At the PBEsol on r²SCAN geometries level, the midpoint of the slip by 1/6[11-2] on (111) in a random fcc Cu0.917Ge0.083 alloy (without segregation) (remark: not checked against measurements) shows a generalized stacking fault energy of 144 mJ/m².
According to r²SCAN, the generalized stacking fault at half of the 1/6[112̄] displacement on (111) in a random fcc Ag₀.₈₃₃Mg₀.₁₆₇ alloy (no solute redistribution) (remark: not checked against measurements) has a generalized stacking fault energy of 93.7 mJ/m².
According to PBEsol on r²SCAN geometries, the generalized stacking fault at half of the 1/6[112̄] displacement on (111) in a random fcc Al₀.₉₁₇Si₀.₀₈₃ alloy (no solute redistribution) (remark: not checked against measurements) has a generalized stacking fault energy of 134 mJ/m².
According to r²SCAN, a body-centered cubic Mo₀.₉₁₇Ti₀.₀₈₃ random alloy midway through 1/2[11̄1] slip on the (110) plane (no solute redistribution) (remark: not checked against measurements) has a generalized stacking fault energy of 1611 mJ/m².
According to RPBE on r²SCAN geometries, the midpoint of 1/3[11̄00] slip on (0001) in random hcp Ru₀.₆₆₇Ir₀.₃₃₃ (no solute redistribution) (remark: not checked against measurements) has a generalized stacking fault energy of 806 mJ/m².
At the RPBE on r²SCAN geometries level, the midpoint of the slip by 1/2[1-11] on (110) in a random bcc W0.5Mo0.5 alloy (without segregation) (remark: not checked against measurements) shows a generalized stacking fault energy of 1548 mJ/m².
At the RPBE on r²SCAN geometries level, the midpoint of the slip by 1/6[11-2] on (111) in a random fcc Cu0.75Pd0.25 alloy (without segregation) (remark: not checked against measurements) shows a generalized stacking fault energy of 145 mJ/m².
At the r²SCAN level, the midpoint of the slip by 1/3[1-100] on (0001) in a random hcp Ru0.917Ti0.083 alloy (without segregation) (remark: not checked against measurements) shows a generalized stacking fault energy of 828 mJ/m².
At the PBEsol on r²SCAN geometries level, the midpoint of 1/3[11̄00] slip on (0001) in random hcp Ru₀.₅Re₀.₅ (no solute redistribution) (remark: not checked against measurements) shows a generalized stacking fault energy of 952 mJ/m².
According to r²SCAN, the generalized stacking fault at half of the 1/6[112̄] displacement on (111) in a random fcc Ag₀.₉₁₇Cu₀.₀₈₃ alloy (no solute redistribution) (remark: not checked against measurements) has a generalized stacking fault energy of 97.2 mJ/m².
At the PBEsol on r²SCAN geometries level, the midpoint of the slip by 1/3[1-100] on (0001) in a random hcp Ru0.833Rh0.167 alloy (without segregation) (remark: not checked against measurements) shows a generalized stacking fault energy of 917 mJ/m².
According to r²SCAN, the midpoint of the 1/2[11̄1](110) slip path in Mo in Im3̄m, cubic (using a short periodic cell) (remark: not checked against measurements) has a generalized stacking fault energy of 1560 mJ/m².
According to r²SCAN, the generalized stacking fault at half of the 1/6[112̄] displacement on (111) in a random fcc Al₀.₉₁₇Mg₀.₀₈₃ alloy (no solute redistribution) (remark: not checked against measurements) has a generalized stacking fault energy of 192 mJ/m².